Calculations on InLiNb2Ru4 (P4/mmm) with revTPSS yield a calculated band-gap energy of 0.0 eV. Calculations on the neutral v_Ta defect (next to 6 Se) in SSe3TaW (P3m1) (36-site supercell) with rVV10 yield a DOS within ~0.4 eV of E_F of 0.351 states/eV per atom. Calculations on the Fe4Hf5Zn(110) surface (P4/mmm) (t_film = 6.6 Å) with DFT (PBEsol) yield a magnetic moment per atom of 0.2 μ_B/atom. With PET-OMat-S (machine-learned potential), we obtain for a neutral Sb vacancy (site 3 of 3) in Co4AsSb3 (Pmm2) (32-atom cell, from the pure elements) a formation energy E_f of 2.4 eV. With DFT (r2SCAN), we obtain for the CCrN2Ti2(001) surface (Immm) (t_film = 13.3 Å) an average nearest-neighbour interatomic distance of 2.069 Å, a slab thickness d between the centres of the outermost atoms of 11.90 Å and a shortest nearest-neighbor distance of 2.008 Å. Calculations on the CoPdSb2(10-10) surface (P-3m1) (t_film = 6.8 Å) with hybrid DFT (HSE06) yield a DOS within ~0.2 eV of E_F of 0.575 states/eV per atom. With optB88-vdW, we obtain for S7Ta2TeW2 (P1) a DOS within ~0.4 eV of E_F of 0.459 states/eV per atom. With DFT-LDA, we obtain for a sheet of GeSeTe (P3m1) (2 layers) (remark: doubtful) an electron work function of 5.2 eV. Calculations on the FeGeMn(010) surface (Pmmn) (t_film = 3.8 Å) with DFT-LDA yield a calculated band-gap energy of 0.0 eV. With hybrid DFT (HSE06), we obtain for Ca4Bi6O13 (Pm) an a-axis lattice constant of 7.240 Å, a b lattice parameter of 17.54 Å and a lattice constant c of 5.932 Å. With DFT (r2SCAN), we obtain for the neutral v_Ti defect (site 3 of 3) in MgTi5 (P-6m2) (Ti-rich case, periodic cell with 24 atoms) a formation energy E_f of 2.0 eV. Calculations on the Sn_Zr defect in N4NbTa2Zr (P4mm) (1-in-4 replacement) with MS-PBEl yield a DOS within ~0.4 eV of E_F of 0.377 states/eV per atom. With DFT (r2SCAN), we obtain for the Br_Se defect in SeTeY2 (R3m) (1-in-7 replacement) an a-axis lattice constant of 4.103 Å, a lattice constant c of 21.92 Å, an average bond length at the dopant site (6 nearest neighbors) of 2.935 Å and a change in cell volume per atom of 0.172 %. With PET-OMAD-S (machine-learned potential), we obtain for C4NbTa2Ti (P4mm) a lowest zone-centre optic mode frequency (negative when imaginary) of 109.9 cm^-1. Calculations on the PSU(100) surface (P4/nmm) (t_film = 3.7 Å) with DFT (r2SCAN) yield a DOS within ~0.2 eV of E_F of 0.724 states/eV per atom, a spin polarisation in the vicinity of the Fermi level of 92.56 % and a largest local magnetic moment (spin contribution) of 2.438 μ_B. Calculations on the Fe5TaTi4(110) surface (P4/mmm) (t_film = 8.3 Å) with DFT (PBEsol) yield an electron work function of 4.6 eV.